| compound | functional | remark | result |
|---|---|---|---|
| amorphous Zn0.49Si0.3In0.21O1.405 | r²SCAN+rVV10 | a learned potential made the glass | density 4.85 g cm⁻³ |
| amorphous Zn37Sn36In27 oxide | r²SCAN+rVV10 | a learned potential made the glass | density 6.485 g cm⁻³; Young's modulus 117.195 GPa; mean coordination of the cations 5.294; average bond distance 2.076 Å; formation energy per atom (E_form) -1.723 eV atom⁻¹ |